First-principles data

r2SCAN+rVV10 with HSE06 band edges gives I-42d SiO2(001) on Fm-3m LuN(100) a valence band offset Ev(SiO2) − Ev(LuN) of -3.49 eV and a conduction band offset Ec(SiO2) − Ec(LuN) of 3.28 eV.

r2SCAN with HSE06 band edges predicts that the Na/CdTe(001) metal-semiconductor junction (remark: this method failed a lab check: a barrier's change between two contacts on one III–V crystal; this method failed a lab check: a barrier's change between two nitrides or other such compounds on Si or Ge) has an n-type Schottky barrier of -0.47 eV and a p-type Schottky barrier of 1.71 eV.

r2SCAN with HSE06 band edges gives TaSi2 on Si(111), with segregated Se (remark: this method failed its lab check) an n-type Schottky barrier of 0.44 eV and a p-type Schottky barrier of 0.68 eV.

r2SCAN+rVV10 predicts that Ta(110) on TaN(10−11) (ε-TaN structure) (remark: this method failed its lab check) has a work of separation (WoS) of 4.32 J m⁻², an effective work of adhesion min(W_sep, 2γ_metal) of 4.32 J m⁻² and a contact angle θ of 59 °.